Pt<sub>2</sub>In<sub>3</sub> [P-3m1]
functional: DFT-PBEsol
volume: 19.8 Å³/atom

Ta3NbMn2, (110) film, about 9 Å thick ({110} on the underlying cubic axes), with Re for the outermost Mn
functional: DFT-PBEsol
average nearest-neighbour interatomic distance: 2.645 Å
vertical distance between the top and bottom atoms: 6.991 Å
distance from a substituent to the closest unsubstituted atom of the slab: 2.584 Å